DFT results

crystal  case  method  remark  result
reaction Rh(CH2CHCHCH2)(Cp)* → Rh(CH2CHCCH2)(Cp)* + H* on Rh(111) precovered with 5.7 NH per nm²  supercell area of 1.57 nm²  harmonic transition-state theory on RPBE//rev-vdW-DF2  may be too fast, as any rise to the separated fragments isn't counted  log10 of the reactive sticking probability at 300 °C, assuming no blocking by the layer -31.6
H2 dissociation (H2* → 2 H*) on Ru(0001) with 3.9 preadsorbed C2H5 per nm²  supercell area of 1.02 nm²  harmonic transition-state theory on rev-vdW-DF2  this method missed its lab check on clean surfaces' barriers; any barrier to entering the layer is left out  log10 of the reactive sticking probability at 300 °C, assuming no blocking by the layer 0.0
reaction SiH3Cl* → SiH2Cl* + H* on Si-terminated PtSi(011) (axes b < a < c) precovered with 17.7 Pt per nm²  supercell area of 1.58 nm²  harmonic transition-state theory on r2SCAN+rVV10//rev-vdW-DF2  the same calculation in rev-vdW-DF2 missed its lab check on clean surfaces' barriers; the path may rise further; only an estimate, as no saddle converged; further bonds break past the saddle  log10 of the reactive uptake coefficient per gas-surface collision at T = 300 °C 0.0
surface reaction Ti(CH3)Cl3(ad) → Ti(CH2)Cl3(ad) + H(ad) on the Si termination of C54-TiSi2(111) in the presence of 17.6 preadsorbed Ti atoms per nm²  supercell area of 1.36 nm²  harmonic transition-state theory on r2SCAN+rVV10//rev-vdW-DF2  the same calculation in rev-vdW-DF2 missed its lab check on clean surfaces' barriers; the program warned about an electronic state; may be too fast, as any rise to the separated fragments isn't counted  log10 of the reactive uptake coefficient per gas-surface collision at T = 300 °C 0.0